{"formula": "GaSiO3", "sg": "P-31m", "xc": "r²SCAN", "volume per atom [Å³/atom]": 11.4}
{"formula": "VW2", "sg": "I4/mmm", "xc": "PET-OMat-S (machine-learned potential)", "enthalpy of formation [eV atom⁻¹]": -0.09}
{"formula": "Ge6S2SeTe3", "sg": "C2/m", "xc": "HISS+SOC", "calculated lowest direct band-gap energy E_dir [eV]": 0.569}
{"formula": "In2CdSiO6", "sg": "R3", "case": "ε_biax = +2.25% in the (0001) plane", "xc": "r²SCAN", "softest optical mode frequency at q = 0 (negative if unstable) [cm-1]": 97.21, "ε_∞ (isotropic average)": 4.349, "directionally averaged long-wavelength refractive index": 2.086, "birefringence (n_e − n_o)": -0.083}